compound; space group; case; functional; remark; surface energy [J/m^2]
RhCo3Ni2; P3m1, #156; (11-20) facet, t_film = 3.8 Å; vdW-DF-C09; doubtful: it includes the strain energy of another functional's geometry; 3.24
SbP5; P2_1/m, #11; (001) facet, t_film = 10.8 Å; r2SCAN meta-GGA; -; 0.37
TaW5; C2/m, #12; (110) facet, t_film = 9.0 Å; r2SCAN meta-GGA; -; 4.01
YSc3Ni4; R-3m, #166; (10-10) facet, t_film = 6.4 Å; PET-OMat-S (machine-learned potential); -; 1.35
Ti2NbAl9; Immm, #71; (001) facet, t_film = 5.7 Å; DFT (PBEsol); -; 2.00
HfNiP; P6_3/mmc, #194; (11-20) facet, t_film = 5.5 Å; DFT (PBEsol); -; 2.34
CdZn2O3; Cc, #9; (010) facet, t_film = 15.1 Å; DFT (PBEsol); -; 0.95
SrNiGe2; Cmcm; (001) surface, 8.3 Å film; DFT-LDA; doubtful: it includes the strain energy of another functional's geometry; 1.26
ZrNbSb; Pnma, #62; (100) facet, t_film = 11.0 Å; DFT (PBEsol); -; 2.30
GaAlNSb; Cc, #9; (010) facet, t_film = 3.7 Å; r²SCAN+SOC; doubtful: it includes the strain energy of another functional's geometry; 0.26
Ti3WNi2; P4/mmm, #123; (110) facet, t_film = 6.6 Å; HSE06 hybrid DFT; doubtful: it includes the strain energy of another functional's geometry; 2.31
Ni3Sn2; R-3m, #166; (10-11) facet, t_film = 17.6 Å; DFT (PBEsol); -; 1.29
RuPt5Pd4; P4/mmm, #123; (101) facet, t_film = 10.8 Å; vdW-DF; doubtful: it includes the strain energy of another functional's geometry; 1.72
SrSn2Se3; P-3m1, #164; (10-10) facet, t_film = 14.8 Å; r2SCAN meta-GGA; doubtful: it includes the strain energy of another functional's geometry; 0.37
InRhO3 perovskite; -; (100) facet, t_film = 5.4 Å; HISS; doubtful: it includes the strain energy of another functional's geometry; 1.89
V4CrMn3; P4/mmm, #123; (110) facet, t_film = 6.0 Å; SevenNet-0 (machine-learned potential); -; 2.99